compound	symmetry	theory	result
C$_{8}$H$_{4}$Cu$_{3}$N$_{7}$	C2/c	r2SCAN+rVV10	Cu 3d orbital occupancy per atom 9.6; copper 3d band centre (filled states only, valence band top at zero) -1.43 eV; C 2p orbital occupancy per atom 2.5; carbon 2p band centre (filled states only, valence band top at zero) -5.57 eV; N 2p orbital occupancy per atom 3.3; nitrogen 2p band centre (filled states only, valence band top at zero) -5.37 eV
Sc$_{3}$ZnO	C2/m	DFT (r2SCAN)	Sc 3d orbital occupancy per atom 1.9; band center ε_3d − E$_{F}$ of occupied Sc states -1.74 eV; Zn 3d orbital occupancy per atom 9.9; band center ε_3d − E$_{F}$ of occupied Zn states -7.15 eV; O 2p orbital occupancy per atom 4.9; band center ε_2p − E$_{F}$ of occupied O states -6.37 eV